Calculated properties

Formula  Symmetry  Case  Theory  Remark  Result
rock salt ScSe  -  scandium-site sodium, site fraction 1/16  BEEF-vdW  -  electronic density of states near the Fermi level (within about 0.4 eV) 0.642 states/eV per atom
intermetallic Ru2Ir2CuAl3  R-3m  (10-10) slab, 4.9 Å film  DFT-LDA  doubtful: it includes the strain energy of another functional's geometry  surface formation energy 3.12 J/m²
beryllium thallium chloride BeTlCl3  C2/m  (001) slab, 10.5 Å film  HSE  -  ionization potential (IP) 7.74 eV
Rb4AuICl2  P2/m  Te-on-Cl substitution (TeCl) (site 2 of 2), 1 in 8  HSE  -  calculated maximum gap around the Fermi energy 2.349 eV; calculated gap between the highest occupied and lowest unoccupied levels 1.193 eV; M_tot per cell 1 μ_B